Calculations on In2SnSiP4 in Fmm2, no. 42 (at 600 K) with r2SCAN (remark: metallic, and in good metals electrons carry most of the heat; the lattice part leaves out scattering by electrons, so may be too high) yield a lattice thermal conductivity (kL) of 3.7 W m⁻¹ K⁻¹, an isotope-pure lattice thermal conductivity (LTC) of 3.7 W m⁻¹ K⁻¹, a lattice thermal conductivity κL for 100 nm grains of 2.2 W m⁻¹ K⁻¹, a thermal diffusivity due to phonons of 2.2 mm²/s, a CV of 1.70 MJ/(m³ K) and a heat-capacity-weighted relative anharmonic linewidth (% of phonon frequency) of 2.6.

With r2SCAN+U, we obtain for Sr5Mn5O13 in P4/m (at 300 K) a κL,a of 3.6 W m⁻¹ K⁻¹, a lattice thermal conductivity along the b axis of 3.6 W m⁻¹ K⁻¹ and a lattice thermal conductivity along the c axis of 5.2 W m⁻¹ K⁻¹.

Calculations on Li2Ag3PuO6 in C2/m, no. 12 (at 300 K) with r2SCAN yield a κL,a of 2.8 W m⁻¹ K⁻¹, a lattice thermal conductivity along the b axis of 2.6 W m⁻¹ K⁻¹ and a lattice thermal conductivity along the c axis of 11 W m⁻¹ K⁻¹.

With r2SCAN, we obtain for EuSnTeO6 in P312, no. 149 (at 300 K) a κL,a of 6.4 W m⁻¹ K⁻¹, a lattice thermal conductivity along the b axis of 6.4 W m⁻¹ K⁻¹ and a lattice thermal conductivity along the c axis of 3.9 W m⁻¹ K⁻¹.

With r2SCAN, we obtain for Sr4SnO6 in R-3c, no. 167 (at 300 K) a lattice thermal conductivity (kL) of 3.6 W m⁻¹ K⁻¹, an isotope-pure lattice thermal conductivity (LTC) of 3.6 W m⁻¹ K⁻¹, a lattice thermal conductivity κL for 100 nm grains of 2.8 W m⁻¹ K⁻¹, a thermal diffusivity due to phonons of 1.6 mm²/s, a CV of 2.28 MJ/(m³ K) and a heat-capacity-weighted relative anharmonic linewidth (% of phonon frequency) of 2.4.

Calculations on AlSiO3 in P-31m (at 600 K) with r2SCAN yield a κL,a of 28 W m⁻¹ K⁻¹, a lattice thermal conductivity along the b axis of 28 W m⁻¹ K⁻¹ and a lattice thermal conductivity along the c axis of 18 W m⁻¹ K⁻¹.

Calculations on BaSr2As2 in P-3m1, no. 164 (at 600 K) with r2SCAN+rVV10 yield a lattice thermal conductivity (kL) of 1.1 W m⁻¹ K⁻¹, an isotope-pure lattice thermal conductivity (LTC) of 1.1 W m⁻¹ K⁻¹, a lattice thermal conductivity κL for 100 nm grains of 0.91 W m⁻¹ K⁻¹, a thermal diffusivity due to phonons of 0.95 mm²/s, a CV of 1.15 MJ/(m³ K) and a heat-capacity-weighted relative anharmonic linewidth (% of phonon frequency) of 5.6.

Calculations on ScGa(BO3)2 in R-3, no. 148 (at 300 K) with r2SCAN yield a lattice thermal conductivity (kL) of 14 W m⁻¹ K⁻¹, an isotope-pure lattice thermal conductivity (LTC) of 15 W m⁻¹ K⁻¹, a lattice thermal conductivity κL for 100 nm grains of 9.3 W m⁻¹ K⁻¹, a thermal diffusivity due to phonons of 5.2 mm²/s, a CV of 2.75 MJ/(m³ K) and a heat-capacity-weighted relative anharmonic linewidth (% of phonon frequency) of 1.1.

With r2SCAN+U, we obtain for BiFeSbO6 in P-3 (at 300 K) a κL,a of 6.1 W m⁻¹ K⁻¹, a lattice thermal conductivity along the b axis of 6.1 W m⁻¹ K⁻¹ and a lattice thermal conductivity along the c axis of 4.9 W m⁻¹ K⁻¹.

Calculations on BaCoP2O7 in P-1, no. 2 (at 300 K) with r2SCAN+U yield a κL,a of 2.7 W m⁻¹ K⁻¹, a lattice thermal conductivity along the b axis of 1.2 W m⁻¹ K⁻¹ and a lattice thermal conductivity along the c axis of 1.8 W m⁻¹ K⁻¹.

With r2SCAN+U, we obtain for MnAlCrO4 spinel in Imma, no. 74 (at 600 K) a lattice thermal conductivity (kL) of 11 W m⁻¹ K⁻¹, an isotope-pure lattice thermal conductivity (LTC) of 11 W m⁻¹ K⁻¹, a lattice thermal conductivity κL for 100 nm grains of 7.8 W m⁻¹ K⁻¹, a thermal diffusivity due to phonons of 3.1 mm²/s, a CV of 3.66 MJ/(m³ K) and a heat-capacity-weighted relative anharmonic linewidth (% of phonon frequency) of 1.9.

With r2SCAN, we obtain for SrZn2WN4 in I-42m (at 300 K) a lattice thermal conductivity (kL) of 7.0 W m⁻¹ K⁻¹, an isotope-pure lattice thermal conductivity (LTC) of 7.1 W m⁻¹ K⁻¹, a lattice thermal conductivity κL for 100 nm grains of 4.7 W m⁻¹ K⁻¹, a thermal diffusivity due to phonons of 2.9 mm²/s, a CV of 2.39 MJ/(m³ K) and a heat-capacity-weighted relative anharmonic linewidth (% of phonon frequency) of 2.6.

Calculations on HgZnTe2 in Pmn2_1, no. 31 (at 300 K) with r2SCAN+rVV10 yield a κL,a of 1.3 W m⁻¹ K⁻¹, a lattice thermal conductivity along the b axis of 0.80 W m⁻¹ K⁻¹ and a lattice thermal conductivity along the c axis of 0.96 W m⁻¹ K⁻¹.

With r2SCAN+U, we obtain for ZnCoF4 in P2_1/c, no. 14 (at 300 K) a lattice thermal conductivity (kL) of 7.7 W m⁻¹ K⁻¹, an isotope-pure lattice thermal conductivity (LTC) of 7.8 W m⁻¹ K⁻¹, a lattice thermal conductivity κL for 100 nm grains of 6.1 W m⁻¹ K⁻¹, a thermal diffusivity due to phonons of 2.5 mm²/s, a CV of 3.07 MJ/(m³ K) and a heat-capacity-weighted relative anharmonic linewidth (% of phonon frequency) of 2.8.

With r2SCAN, we obtain for GdScS3 in Pnma, no. 62 (at 300 K) a lattice thermal conductivity (kL) of 2.1 W m⁻¹ K⁻¹, an isotope-pure lattice thermal conductivity (LTC) of 2.1 W m⁻¹ K⁻¹, a lattice thermal conductivity κL for 100 nm grains of 1.6 W m⁻¹ K⁻¹, a thermal diffusivity due to phonons of 1.2 mm²/s, a CV of 1.76 MJ/(m³ K) and a heat-capacity-weighted relative anharmonic linewidth (% of phonon frequency) of 2.3.

Calculations on Ra2MgCl6 in P2_1/c, no. 14 (at 300 K) with r2SCAN+rVV10 yield a lattice thermal conductivity (kL) of 0.51 W m⁻¹ K⁻¹, an isotope-pure lattice thermal conductivity (LTC) of 0.51 W m⁻¹ K⁻¹, a lattice thermal conductivity κL for 100 nm grains of 0.47 W m⁻¹ K⁻¹, a thermal diffusivity due to phonons of 0.34 mm²/s, a CV of 1.47 MJ/(m³ K) and a heat-capacity-weighted relative anharmonic linewidth (% of phonon frequency) of 7.2.

With r2SCAN, we obtain for GeSi7O16 in P3_121, no. 152 (at 300 K) a lattice thermal conductivity (kL) of 3.6 W m⁻¹ K⁻¹, an isotope-pure lattice thermal conductivity (LTC) of 3.6 W m⁻¹ K⁻¹, a lattice thermal conductivity κL for 100 nm grains of 2.9 W m⁻¹ K⁻¹, a thermal diffusivity due to phonons of 1.8 mm²/s, a CV of 1.97 MJ/(m³ K) and a heat-capacity-weighted relative anharmonic linewidth (% of phonon frequency) of 1.7.

With r2SCAN, we obtain for KNdW2O8 in C2/m, no. 12 (at 300 K) a κL,a of 2.9 W m⁻¹ K⁻¹, a lattice thermal conductivity along the b axis of 2.5 W m⁻¹ K⁻¹ and a lattice thermal conductivity along the c axis of 2.8 W m⁻¹ K⁻¹.

With r2SCAN+U, we obtain for CsCoF3 in C2/m, no. 12 (at 300 K) a κL,a of 1.7 W m⁻¹ K⁻¹, a lattice thermal conductivity along the b axis of 1.6 W m⁻¹ K⁻¹ and a lattice thermal conductivity along the c axis of 2.2 W m⁻¹ K⁻¹.

With r2SCAN+U, we obtain for CrV(PO4)2F2 in P-1 (at 600 K) a κL,a of 5.1 W m⁻¹ K⁻¹, a lattice thermal conductivity along the b axis of 3.9 W m⁻¹ K⁻¹ and a lattice thermal conductivity along the c axis of 5.6 W m⁻¹ K⁻¹.

With r2SCAN, we obtain for ErCuS2 in Pnma (at 300 K) a κL,a of 2.0 W m⁻¹ K⁻¹, a lattice thermal conductivity along the b axis of 2.6 W m⁻¹ K⁻¹ and a lattice thermal conductivity along the c axis of 1.8 W m⁻¹ K⁻¹.

Calculations on Ba4OI6 in P6_3mc, no. 186 (at 300 K) with r2SCAN+rVV10 yield a lattice thermal conductivity (kL) of 0.57 W m⁻¹ K⁻¹, an isotope-pure lattice thermal conductivity (LTC) of 0.57 W m⁻¹ K⁻¹, a lattice thermal conductivity κL for 100 nm grains of 0.47 W m⁻¹ K⁻¹, a thermal diffusivity due to phonons of 0.55 mm²/s, a CV of 1.03 MJ/(m³ K) and a heat-capacity-weighted relative anharmonic linewidth (% of phonon frequency) of 2.9.

Calculations on CdIn2SnAs4 in I-42m (at 300 K) with r2SCAN+rVV10 yield a κL,a of 12 W m⁻¹ K⁻¹, a lattice thermal conductivity along the b axis of 12 W m⁻¹ K⁻¹ and a lattice thermal conductivity along the c axis of 12 W m⁻¹ K⁻¹.

With r2SCAN+U, we obtain for ZnNiScO4 in C2/c (at 300 K) a lattice thermal conductivity (kL) of 15 W m⁻¹ K⁻¹, an isotope-pure lattice thermal conductivity (LTC) of 16 W m⁻¹ K⁻¹, a lattice thermal conductivity κL for 100 nm grains of 7.5 W m⁻¹ K⁻¹, a thermal diffusivity due to phonons of 5.3 mm²/s, a CV of 2.92 MJ/(m³ K) and a heat-capacity-weighted relative anharmonic linewidth (% of phonon frequency) of 1.5.